Simulation summary

According to RPBE on rescaled PBEsol geometries, the step along [3-31] on the (110) surface of WSi2 (C11b structure, unreconstructed, one layer high, from the vicinal (2 1 -3) surface with terraces 3.4 Å wide) (remark: the same calculation in r2SCAN+rVV10 missed its lab check) has a step formation energy E_step per unit cell along the step of 1107 meV and a formation energy per unit length of step edge of 139.6 meV/Å.
At the r2SCAN on r2SCAN+rVV10 geometries level, a C atom (bonded to 3 H and C; one of 3 alike) of intact adsorbed dicobalt hexacarbonyl tert-butylacetylene on clean a-InGaZnO4 slab (at a coverage of 0.86/nm²) (remark: one small patch, and a learned potential made the glass) shows an initial-state Bader charge of C (no core hole) of 0.04 e, a Bader atomic charge q(C) in the core-hole final state, hole charge counted of -1.10 e, an extra electrons in the adsorbate's Bader volumes with the core hole relative to the ground state (overestimate of charge transfer) of 0.08 and a difference between the highest and lowest initial-state C 1s shifts of like atoms of 0.15 eV.
According to harmonic transition-state theory on RPBE//rev-vdW-DF2, the elementary step CH3C(C)CC(CH3)CHO* + O* → CH3C(C)CC(CH3)CO* + OH* on Ru(10-11) (remark: a lower path, on which other bonds change too, may exist) has a log10(k_f/s⁻¹) at 200 °C, per site at unit coverages of -1.4, a log10(k_f/s⁻¹) at 300 °C, per site at unit coverages of 1.3, a log10(k_f/s⁻¹) at 400 °C, per site at unit coverages of 3.1 and a base-10 logarithm of the per-site reverse rate constant in s⁻¹ at 300 °C and unit coverages of 1.7.
According to r2SCAN+rVV10 + spin-orbit coupling, the adsorbed H atom on suspended monolayer GeSe with the puckered, black-phosphorus-like structure (remark: such values missed their lab check) has a trap level E_t − E_v (-/+) of 0.81 eV, a trap depth E_c − E_t (-/+) of 0.76 eV and a (+1/-1) transition level referenced to vacuum of -4.16 eV.
According to rev-vdW-DF2, HgBr2(s) (molecular crystal, space group Cmc21, 2 formula units per primitive cell) (remark: this method missed its lab check on differences between like compounds) has a ΔZPVE (solid → vapor) of -0.9 kJ/mol.
According to r2SCAN, a pair of substitutional molybdenum (replacing copper) and interstitial nitrogen atoms in copper (Cu) (Fm-3m) (108-site supercell, pair separation 1.84 Å, 4 common host neighbors, N coordinated by 5 Cu) has a nearest N–Cu separation of 1.93 Å.
According to PBEsol, a pseudomorphic V overlayer on Cu(100) (remark: the same calculation in r2SCAN+rVV10 missed its lab check on wetting) has a differential formation energy per atom of monolayer 1, unstrained bulk metal reference (wetting if negative) of 0.73 eV, an energy change per atom on transferring metal from its unstrained bulk to monolayer 2 of -0.23 eV, an energy change per atom on transferring metal from its unstrained bulk to monolayer 3 of 0.15 eV, a surface energy change Δγ at 1 ML, with the film metal referenced to its bulk of 1.84 J m⁻² and an energy change per atom on swapping the first monolayer with the substrate's outermost layer of -0.44 eV.
According to r2SCAN+rVV10, antipolar orthorhombic (Pbca) ZrO2 with La on 6.25% of the cation sites and compensating vacancies on 1.56% of the O sites, with the dopants filling adjacent cation planes in turn, normal to the polar phase's b axis (σ = 0, Zr30La2O63 supercell) has a cell volume normalized per cation site of 34.30 Å^3.
According to PBE0-D3(BJ), the gas-phase reaction SiCl3Br → SiCl3 + Br has a Si-L bond length in the reactant (L = leaving ligand, bound through Br) of 2.184 Å, a total WMBO to the leaving ligand of 0.94, a k_rel (relaxed force constant) of the bond undergoing dissociation of 249 N/m, a sum of Bader atomic charges over the leaving ligand in the reactant of -0.67 e and an unrelaxed electronic dissociation energy of 389 kJ/mol.
At the r2SCAN level, the bound vacancy–boron pair in elemental rhodium (Rh) (Fm-3m) (B–Rh coordination number 5, vacancy formation term included, B chemical potential of α-rhombohedral boron) (remark: not checked against measurements) shows a solution energy without ZPE correction of 1.00 eV.
At the HSE06 level, interstitial N in wurtzite ZnO (P63mc) (charge +2, spin 1/2, about Cs symmetry, nucleus: N with 2 O at 1.33 to 1.36 Å and 1 Zn at 1.97 Å, part of the defect and with the most spin) (remark: this charge is never the stable one) shows a nitrogen-14 hyperfine interaction tensor eigenvalue closest to zero of 3.19 MHz, a ¹⁴N A-tensor eigenvalue of intermediate magnitude of 4.49 MHz, a largest-magnitude principal value of the ¹⁴N hyperfine tensor of 127 MHz and a core-polarization correction to the ¹⁴N Fermi-contact hyperfine coupling of -40.7 MHz.
According to r2SCAN, an O atom (bonded to 2 In and 1 Ga at 1.85 to 2.11 Å) in amorphous In-Ga-Zn-O (In:Ga:Zn = 3:1:2) (quenched sample no. 3, free of defects) (remark: such values missed their lab check; a learned potential made the glass) has a ¹⁷O quadrupolar coupling constant C_Q of 5.10 MHz and a quadrupolar asymmetry parameter η_Q of 0.16.